zinc silicon nitride in No. 156; PET-OMat-S (machine-learned potential); elastic constant C44: 71.88 GPa; Poisson's ratio (Hill average): 0.268; longitudinal speed of sound in a polycrystal: 7.731 km/s; transverse speed of sound in a polycrystal: 4.352 km/s; elastic Debye temperature: 652.8 K
MoSSe in P-6m2; HSEsol; calculated smallest direct gap: 1.388 eV